baddeleyite-type TiO2 [P21/c]; DFT (PBE); lattice parameter a: 4.854 Å; lattice parameter b: 4.909 Å; length of lattice vector c: 5.099 Å; lattice angle β of the conventional cell: 100.2 degrees
Hf3S5Se [P3m1], Cl substituting for S (site 1 of 5), 1 in 20; r2SCAN+D3(BJ); lattice parameter a: 3.631 Å; length of lattice vector c: 17.81 Å; ⟨d⟩ from the doped site to its 3 NNs: 2.646 Å; change in average atomic volume: -0.281 %
CoF2(100) surface [P4_2/mnm], 9.2 Å film; DFT (PBEsol); average nearest-neighbor distance: 1.961 Å; film thickness (nucleus to nucleus): 8.936 Å; smallest interatomic separation: 1.939 Å
RuCuAl2 [P4/mmm], (110) surface, 8.6 Å film; DFT (PBEsol); average nearest-neighbor distance: 2.531 Å; film thickness (nucleus to nucleus): 6.522 Å; smallest interatomic separation: 2.477 Å
D023 ZrAl3, point defect Ga_Al (site 2 of 3), 4.17% Ga; SCAN; density of states N(E) averaged over approximately EF ± 0.4 eV: 0.249 states/eV per atom
NaLi2Rh3O6 [C2/m]; SevenNet-l3i5 (machine-learned potential); B0: 131 GPa
Pt3Se4Te2 [P3m1], sheet, 2 layers; PBE+D3(BJ); density of states N(E) averaged over approximately EF ± 0.2 eV: 0.305 states/eV per atom
hexagonal GeO2(0001) surface, 11.5 Å film; HSE06@PBE; calculated Eg^dir: 5.367 eV [experiment: bulk GeO2 (hexagonal, quartz type, P3121): band gap 6.6 eV]
CdZnAsI [R3m]; DFT (PBEsol); calculated ε(lowest unoccupied) − ε(highest occupied): 0.000 eV; calculated max. energy gap near EF: 0.557 eV
CaAu2Cd(110) surface [Fm-3m], 7.3 Å film; DFT (r2SCAN); E_vac − EF: 3.57 eV
BiP(11-20) surface [R3m], 10.2 Å film; SCAN (remark: doubtful: it includes the strain energy of another functional's geometry); specific surface energy: 0.52 J m⁻²
Cd5Zn2SSe6 [R3m]; PBE+D3; calculated max. energy gap near EF: 0.851 eV; calculated ε(lowest unoccupied) − ε(highest occupied): 0.851 eV
ZrO2 [P4_2/nmc]; DFT-LDA; calculated energy gap: 3.92 eV [experiment: band gap 5.8 eV (tetragonal)]
ordered In0.5Al0.5N(11-20) surface [P3m1], 5.0 Å film; DFT (PBE); electron affinity (EA): 4.36 eV
ordered Ta0.5Nb0.5W [P2/m]; DFT (PBE); formation energy: -0.06 eV/atom
ordered In0.6Ga0.4As(100) surface [Imm2], 8.4 Å film; DFT (r2SCAN); electron affinity (EA): 3.85 eV